Computed values

## CuAl2Ru2 (P4/m), 1 + 1 superlattice
OFR2 results
remark: doubtful: it includes the strain energy of another functional's geometry
formation energy: -0.4 eV per atom

## Mo3W3Si2 (R-3), 2 + 2 superlattice
PET-OMat-S (machine-learned potential) results
formation energy: -0.2 eV per atom